DFT results

Compound	System	Functional	Remark	Bader charge of the Ta atom in charge state 0 [e]
cubic lanthanum oxide	Ta_La defect, Wyckoff 24d, CN = 6 (O), d_avg = 2.45 Å	r2SCAN	this charge state isn't settled	1.94